First-principles data

| Formula | Space group | System | Theory | Remark | Highest optical phonon frequency at Γ [cm^-1] |
|---|---|---|---|---|---|
| D022 WNi3 | - | - | GAM | without LO-TO splitting | 288 |
| AgP3O6 | P2/m, no. 10 | - | HSE06 | without LO-TO splitting | 926 |
| In4NAs3 | Amm2, no. 38 | - | HSE06 | without LO-TO splitting | 447 |
| In2Bi2Se5 | P-3m1, no. 164 | -4.5% (0001) biaxial strain, out-of-plane dimension fixed | r2SCAN+D3(BJ) | without LO-TO splitting | 195 |